First-principles data

When Mn4Pt2CuAg (space group C222) is calculated with SOGGA11 (remark: not the ground state), the cell volume per atom is 15.3 Å³ per atom. We ran DFT (r2SCAN) on a slab cut parallel to the (110) plane of Cr1 Zn4 (≈13-Å-thick layer, film plane {210} in the underlying cubic frame, outermost Zn exchanged for Cu) and found that its net magnetic moment μ is 0.80 Bohr magnetons per atom. We ran DFT-PBEsol on neutral V<sub>Ba</sub> in rhombohedral Ba2 P1 Pd6 Si1 (space group R-3m, rhombohedral) (30-atom host supercell, chemical potentials taken from the elemental phases) and found that its ΔE<sub>f</sub> is 3.64 eV. We ran hybrid DFT (HSE06) on a slab cut parallel to the (100) plane of Ca1 Pd2 Sn1 (film thickness ~8 Å, plane indexed on the ordered lattice) and found that its N(E) within ~0.2 eV of E<sub>F</sub> is 0.439 states/eV per atom. We ran DFT (r2SCAN) on a (11-20)-oriented surface of trigonal Co1 Fe2 Ni3 (space group P-3m1, trigonal) (4.9-Å-thick slab) and found that its net magnetic moment μ is 1.72 Bohr magnetons per atom. When VTaCSi (space group P-3m1) is calculated with PBEsol+DMFT, the largest long-lived d-shell local moment in the paramagnetic state is 0.126 Bohr magnetons and the largest instantaneous d-electron local moment is 1.771 Bohr magnetons. When Co substituting for Pt (next to 3 In and 9 Pt) in Pt5In (space group P-62m) (20% Co) is calculated with mTASK, the N(E) within ~0.4 eV of E<sub>F</sub> is 0.679 states/eV per atom, the spin polarisation in the vicinity of the Fermi level is -34.76 %, the total spin moment per cell is 2.312 Bohr magnetons and the maximum local spin moment is 2.242 Bohr magnetons. We ran DFT-PBEsol on tetragonal Ag4 Cu4 Rh1 (space group I4/mmm, tetragonal) and found that its N(E) within ~0.4 eV of E<sub>F</sub> is 0.459 states/eV per atom, its Hill-averaged shear modulus G<sub>H</sub> is 45.41 GPa, its polycrystalline Young's modulus (Hill) is 123.9 GPa, its C<sub>11</sub> is 243.6 GPa, its C<sub>12</sub> is 82.24 GPa and its C<sub>13</sub> is 129.8 GPa. We ran HISS on a (11-20)-oriented surface of trigonal C4 Nb1 Si2 W1 (space group P3m1, trigonal) (7.8-Å-thick slab) and found that its N(E) within ~0.2 eV of E<sub>F</sub> is 0.171 states/eV per atom. When a 2D form of rhombohedral Ge1 In1 Te3 (space group R-3, rhombohedral) (1-layer slab) is calculated with HSEsol, the ionization potential is 5.72 eV. We ran DFT (r2SCAN) on Cu6AsPS4Se4 (space group Amm2) and found that its average distance between P and its 4 nearest neighbours is 2.194 angstrom. We ran DFT-PBEsol on CsLaTe2 (space group R3m) and found that its C<sub>33</sub> is 47.12 GPa, its C<sub>44</sub> is 14.18 GPa, its ν<sub>H</sub> is 0.283, its isotropic aggregate V<sub>P</sub> is 2.886 km/s, its shear sound speed (polycrystalline) is 1.588 km/s and its Debye temperature (elastic) is 151.8 K. When a (100)-oriented surface of orthorhombic Mn2 Pt5 Zn1 (space group Pbam, orthorhombic) (5.4-Å-thick slab) is calculated with DFT-PBEsol, the electron work function is 4.75 eV. When triclinic Al1 As3 In5 P3 (space group P1, triclinic) is calculated with DFT (r2SCAN), the computed widest gap in the density of states around E<sub>F</sub> is 0.928 eV and the computed ε(lowest unoccupied) − ε(highest occupied) is 0.928 eV. When tetragonal Pt2 Ta5 Ti1 (space group P-4m2, tetragonal) is calculated with SCAN+rVV10, the N(E) within ~0.4 eV of E<sub>F</sub> is 0.762 states/eV per atom. We ran rVV10 on orthorhombic neptunium(III) iodide (NpI<sub>3</sub>) (space group Cmcm, orthorhombic) and found that its cell volume per atom is 38.0 Å³ per atom.